{"formula": "missing O atom near the interface of amorphous HfO2 with amorphous InGaZn4O7", "case": "3.1 Å into the amorphous HfO2 from interface 2, at a site bonded to 3 Hf + 1 Zn", "xc": "TASK", "remark": "one site in one model; one charge is only metastable; the same calculation in HSE06 missed its lab check", "transition level above valence band of amorphous InGaZn4O7 (+1/0) [eV]": 3.00}
{"formula": "missing O atom near the interface of amorphous Al2O3 with amorphous InGaZn4O7", "case": "5.0 Å into the amorphous InGaZn4O7 from interface 2, at a site bonded to 1 Ga + 3 In + 1 Zn", "xc": "HSE06", "remark": "one site in one model; the glass itself may hold the carrier; not converged with the cell's size; a lower structure may be missing; this method missed its lab check", "transition level above valence band of amorphous InGaZn4O7 (+2/0) [eV]": 2.38, "transition level below conduction band of amorphous InGaZn4O7 (+2/0) [eV]": 0.09, "transition level above valence band of amorphous Al2O3 (+2/0) [eV]": 2.63, "transition level below conduction band of amorphous Al2O3 (+2/0) [eV]": 2.81}